First-principles data

Q: What does r²SCAN give for Sr2ErCu2GaO7 (space group Ima2)?
A: The nearest neighbours (Ga–O) is 1.83 Å, the nearest neighbours (Cu–O) is 1.91 Å, the nearest neighbours (Er–O) is 2.31 Å and the nearest neighbours (Sr–O) is 2.45 Å.